{"formula": "CaF₂", "sg": "Fm3̄m, #225", "case": "Ca-site Ta", "xc": "DD-RSH-CAM", "remark": "this charge state isn't settled", "closest tantalum–fluorine distance, charge state -1 [Å]": 2.04, "off-center distance of the Ta dopant, charge state -1 [Å]": 0.65, "closest tantalum–fluorine distance, charge state -2 [Å]": 2.08, "off-center distance of the Ta dopant, charge state -2 [Å]": 0.91, "closest tantalum–fluorine distance, charge state -3 [Å]": 2.23, "off-center distance of the Ta dopant, charge state -3 [Å]": 0.32}